Simulation summary

When CTi (space group #71) (on the lattice of TiB) is calculated with PBEsol+DMFT, the largest lasting moment of a d shell in the paramagnet is 0.055 μB, the largest instantaneous moment of a d shell is 1.480 μB and the mass enhancement of the quasiparticles is 1.042.

We ran PET-OMat-S (machine-learned potential) on AuIn2Pt (space group #164) and found that its bulk modulus is 74 GPa.